r²SCAN + spin-orbit coupling predicts that Sr2Cu2ZnO2S2 in I4/mmm has an intrinsic Seebeck coefficient along the a axis at 600 K of -289 μV/K and an intrinsic c-axis thermopower at 600 K of -1161 μV/K.
r²SCAN + spin-orbit coupling predicts that GeAs4Te7 in P-3m1 (remark: The undoped crystal's own electrons and holes change the coefficient by 10 μV/K or more up to 10¹⁸ per cm³ at 300 K, up to 10¹⁹ at 600 K and up to 10²⁰ at 900 K, and the second set's often at heavier doping and lower temperature too. Those values, of which some even have their sign reversed, hang on the gap, and on giving electrons and holes the same relaxation time. r2SCAN usually makes a gap too narrow) has a Seebeck coefficient S of the undoped material at 300 K of 70 μV/K, a Seebeck coefficient S of the undoped material at 600 K of 33 μV/K and a Seebeck coefficient S of the undoped material at 900 K of -4 μV/K.
r²SCAN + spin-orbit coupling predicts that Bi2Ge3Te6 in R3m (remark: The undoped crystal's own electrons and holes change the coefficient by 10 μV/K or more up to 10²⁰ per cm³ at 300 K, up to 10²⁰ at 600 K and up to 10²⁰ at 900 K, and the second set's often at heavier doping and lower temperature too. Those values, of which some even have their sign reversed, hang on the overlap, and on giving electrons and holes the same relaxation time. r2SCAN can close a real gap. HSE06 gives these bands no gap) has a Seebeck coefficient S of the undoped material at 300 K of -9 μV/K, a Seebeck coefficient S of the undoped material at 600 K of -21 μV/K and a Seebeck coefficient S of the undoped material at 900 K of -20 μV/K.
r²SCAN + spin-orbit coupling predicts that Mg2Al2Te2Se3 in P-3m1 has a Seebeck coefficient S of the undoped material at 900 K of -861 μV/K.
r²SCAN + spin-orbit coupling predicts that Pb9TiO11 in P4 has an intrinsic Seebeck coefficient along the a axis at 900 K of -928 μV/K and an intrinsic c-axis thermopower at 900 K of -629 μV/K.
r²SCAN + spin-orbit coupling predicts that Sb2TeSe2 in R3m (remark: The undoped crystal's own electrons and holes change the coefficient by 10 μV/K or more up to 10¹⁹ per cm³ at 600 K and up to 10²⁰ at 900 K, and the second set's often at heavier doping and lower temperature too. Those values hang on the gap, and on giving electrons and holes the same relaxation time. r2SCAN usually makes a gap too narrow. HSE06 gives these bands a gap of 0.32 eV) has an intrinsic Seebeck coefficient along the a axis at 900 K of 9 μV/K.
r²SCAN + spin-orbit coupling gives BaNpO4(OH)·H2O in P-1 (remark: The undoped crystal's own electrons and holes change the coefficient by 10 μV/K or more up to 10¹⁹ per cm³ at 900 K, and the second set's often at heavier doping and lower temperature too. Those values, of which some even have their sign reversed, hang on the gap, and on giving electrons and holes the same relaxation time. r2SCAN usually makes a gap too narrow. HSE06 gives these bands a gap of 3.18 eV; The electrons are so heavy that they may hop rather than move in bands, which the calculation assumes) a Seebeck coefficient α without doping (second most conductive axis, T = 900 K) of 805 μV/K.
HSE06 + spin-orbit coupling predicts that aluminium monotelluride (AlTe) in P63/mmc has an intrinsic c-axis thermopower at 900 K of 458 μV/K.